DFT results

| crystal | symmetry | case | functional | remark | result |
|---|---|---|---|---|---|
| amorphous oxide with a metal composition of In:Ga:Zn = 2:1:2 | - | In atom (bonded to 6 O at 2.07 to 2.56 Å), defect-free, melt-quenched sample 1 | HSE06 on r2SCAN geometries | such values missed their lab check, which had only other elements; a learned potential made the glass | C_Q(¹¹⁵In) -240 MHz |
| H/GaN(0001) (adsorbed H outside the reacting site, 1 In atom in the nearest like top-layer site not bonded to it) | - | reaction NH3(g) + CH3* → NH2* + CH4(g) (exchange with a surface group; the molecule's H atom bonds to the surface group's C atom, and the rest of the molecule stays on the surface) at a surface Ga atom, H on 3 of every 4 surface atoms, including a neighbouring Ga, 1.05 nm² slab cell | r2SCAN+rVV10 | - | R(H-C) in the transition-state geometry, new bond 1.26 Å; d(N–H) at the TS (bond cleaved) 1.55 Å; d(Ga–C) at the TS (bond cleaved) 2.25 Å; lower bound on the TS imaginary frequency 822 1/cm |
| La,Si-codoped t-HfO2 (P42/nmc) with 6.25% La and 3.12% Si on the cation sublattice and 1.56% of O sites vacant for charge compensation | - | stress-free, Hf29La2SiO63 SQS supercell, one configuration | r2SCAN+rVV10 | the tetragonal cell is distorted, and is tetragonal only on average; the cell is held, and may deform if free | Z*(La), mean 4.26 e; Z*(Hf), mean 5.21 e; Z*(Si), mean 3.70 e; Z*(O), mean -2.59 e |
| protonolysis reaction ZnCl2(g) + HI(g) → ZnClI(g) + HCl(g) | - | - | r2SCAN-D4//ωB97X-D3(BJ) | - | heat of reaction ΔH at 298 K -22.5 kJ mol⁻¹ |
| Pca2_1 Hf0.5Zr0.5O2 (111) slab in vacuum (5 cation layers) | - | polar axis c, Hf and Zr in alternate planes, at -1.5% biaxial strain, with 1 × (OH⁻ added on the positive face and H⁺ added on the negative face) per 44 Å² cell | r2SCAN+rVV10 | not checked against measurements; sensitive to the arrangement of H; the k-mesh can miss a band edge | electron affinity of the P+ face measured from the bulk E_C 2.35 eV; bulk-referenced electron affinity (negative polarization face) 1.95 eV |
| SiC | P6_3mc | two-layer Shockley-type stacking fault with the Zhdanov sequence (6,2) on (0001), 4H polytype, Zhdanov notation read towards the Si face, 3% compressive strain normal to the plane, including the work against that constant stress, fault repeat distance 49 Å | DFT (r2SCAN) | not checked against measurements | calculated band gap of the perfect crystal 2.477 eV |
| otherwise clean Ge(001)-2×1, strained by −3.0% in its plane | - | reaction H* + H* → H2(g) (recombinative desorption) at the two atoms of one dimer (Ge-H and Ge-H), 2.41 nm² cell | RPBE//r2SCAN+rVV10 | r2SCAN+rVV10 missed its lab check on barriers; a higher saddle may lie on the way; other bonds change too; the surface rearranged as it relaxed | ΔE‡ 1.73 eV; E_a,rev (from adsorbed products) 1.07 eV |
| Si–N bond cleavage by H3PO4 together with H3O⁺ in the silicon nitride cluster model SiF3-N(SiH3)2 in aqueous solution | - | associative mechanism, 3 additional explicit waters, preformed etchant complex at 1 mol/L | PBE0-D3(BJ)/SMD//B3LYP-D4 | this method missed its lab check | Gibbs energy change ΔG for forming the prereaction complex from the separated reactants at 25 °C 29.9 kJ mol⁻¹; ΔG‡(TS1) vs. separated reactants (Si–O formation, 25 °C) 36.4 kJ mol⁻¹; Gibbs free energy of the first intermediate (adduct) relative to the separated reactants at 25 °C 21.8 kJ mol⁻¹; Gibbs free energy change from the isolated reactants to the second transition state (hydrogen transfer) at 25 °C 31.9 kJ mol⁻¹; free energy of intermediate 2 (an adduct) with respect to the isolated reactants at 25 °C 14.0 kJ mol⁻¹; relative Gibbs energy of TS3 (Si-N scission, 25 °C, separated reactants = 0) 29.8 kJ mol⁻¹ |
| (111) surface of silicon with one H atop every top-layer Si atom | - | etch step (*Si)SiH2F + HCl(g) → *SiH + SiH2ClF(g) (HCl breaking the last Si-Si back bond), A = 1.15 nm² per surface cell | r2SCAN+rVV10 | - | new silicon–hydrogen bond length in the product 1.50 Å |
| carbon at the coincidence-site-lattice interface between ruthenium (0001) and titanium (0001) | - | one impurity atom per 1.01 nm², near-coincidence match of 16:13 surface cells, in-plane rotation 13.9°, misfit accommodated by straining the titanium 2.2% and 2.2% | DFT (r2SCAN) | not checked against measurements; an idealized interface, with no sites tried inside the Ti; a lower, rearranged form isn't counted; the conductor would break within itself first | bulk-to-free-surface segregation energy of an interstitial solute in ruthenium, onto the Ru fracture surface (negative ⇒ segregation favoured) -1.79 eV |
| anatase TiO2 with 4 Ga for Ti and 4 Ta for Ti in 8 formula units | - | lowest arrangement found, stress-free, space group P2/c, the ideal anatase cell's axes a ≤ b, single domain at 0 K and fixed strain | r2SCAN+rVV10 with PBEsol's Born charges and ε∞ | this method missed its lab check | average static permittivity ⟨ε_s⟩ 14.3; ε_a(0) 14.6; static permittivity in the b direction 14.6; static permittivity parallel to the c axis 13.7 |
| bare Cu(111) | - | reaction SiH3(NSi2H6) → SiH2(NSi2H6)* + H*, 0.88 nm² cell, gas at 10 Pa | transition-state theory on optB88-vdW//r2SCAN+rVV10 | r2SCAN+rVV10 missed its lab check on sticking probabilities; assumes that the H is carried off | log10 of net reaction events per site per second at 150 °C, disregarding competing reactions 2.0; log10 of net reaction events per site per second at 250 °C, disregarding competing reactions 1.2; log10 of net reaction events per site per second at 350 °C, disregarding competing reactions 0.7; log10 of net reaction events per site per second at 450 °C, disregarding competing reactions 0.4 |